We ran r2SCAN+rVV10, averaged at 300 K on LiBiOS in P4/nmm and found that its average hole effective mass is 0.15 m_0. When anti-Ruddlesden-Popper Ba4Sb2O in I4/mmm is calculated with r2SCAN, averaged at 300 K, the average hole effective mass is 0.40 m_0. We ran a calculation of effective masses (r2SCAN on HSE06+D3's structure, without spin-orbit coupling) on Sc₂CBr₂ in P3̄m1 and found that its average hole effective mass is 1.04 m_0, its electron effective mass for density of states calculations is 1.97 m_0, its lightest-direction m_e* (r2SCAN) is 0.42 m_0, its m*_e along the heaviest axis is 3.09 m_0, its splitting between the lowest and next conduction bands at the conduction band minimum is 3.26 eV and its m*_DOS,h is 2.06 m_0. When HgReO₄ in P2₁/c is calculated with r2SCAN+rVV10, averaged at 300 K, the average hole effective mass is 3.23 m_0.